In4As3Bi (P-43m) by PBEsol+D3 → computed band gap 0.00 eV
MgPbCdO2ICl (Cm) by RS-DDH → computed band gap 4.27 eV
InGaB2N4 (I-42m) by WC → computed band gap 2.14 eV
SiGe (R-3m) by SCAN → computed band gap 0.58 eV; vs observed: Si0.5Ge0.5 (alloy, amorphous): optical gap = 1.45 eV (film, hydrogenated a-Si,Ge:H, about 50 at.% Ge, glow discharge, Tauc plot)
InAl3Sb2As2 (Cm), -1.6% biaxial strain in the (010) plane by PBEsol (remark: doubtful: the gap is so narrow that the bands may be crossed or inverted) → computed band gap 0.05 eV
CaZnO2 (Cmcm) by HSE06 → computed band gap 3.84 eV
Sc3InN4 (Pmmm), +2.4% biaxial strain in the (010) plane, other dimensions held by HSE06 → computed band gap 1.79 eV
Zr2AgAuZn2 (P-6m2), at 7.5 GPa by HISS → computed band gap 0.00 eV
CsK3H4O4 (P1) by HSE06 → computed band gap 5.26 eV
Hf2SiGeO8 (I-4m2) by DD-PBE0 → computed band gap 7.73 eV
Al6N5As (P31m) by HISS → computed band gap 4.69 eV
Sr2SnI6 (C2/m), +1.5% biaxial strain in the (001) plane by HSE06+D3(BJ) → computed band gap 2.92 eV
CaS2O6 (R3) by r²SCAN+D3(BJ) → computed band gap 6.24 eV
Bi2O2Te (bismuth oxytelluride) (I4/mmm) by HISS → computed band gap 0.48 eV
Cr2MoRu (R-3m), on the lattice of Cr2MoFe by AM05 → computed band gap 0.00 eV
ScCuOS (P4/nmm), at 5 GPa by DD-RSH-CAM → computed band gap 3.35 eV
stannite Cu2HgSiTe4 (I-42m), +1.6% uniaxial strain along [100], other dimensions held by mBJ → computed band gap 0.40 eV
Ga2O3 (gallium sesquioxide) (Pnma) by HISS (remark: doubtful: the cells may differ in a second way, such as a distortion that only some of them made, so their differences needn't come from the stated change) → computed band gap 4.45 eV; vs observed: Ga2O3 (monoclinic, C2/m): band gap = 4.9 eV
Rb2SeCl6 (Fm-3m) by r²SCAN+SOC → computed band gap 2.64 eV
In2GaAlSb3As (P1), +2% biaxial strain in the (001) plane by mBJ → computed band gap 0.57 eV
AlB2P3 (P3m1), +1.5% uniaxial strain along [0001], other dimensions held by HSEsol → computed band gap 0.62 eV
Ba3SrCu4Sb4 (C2/m) by rev-vdW-DF2 → computed band gap 0.00 eV
Pb2Sb2O4BrCl (Amm2) by rSCAN → computed band gap 2.31 eV
SrAgZn2In (Imm2) by LDA → computed band gap 0.00 eV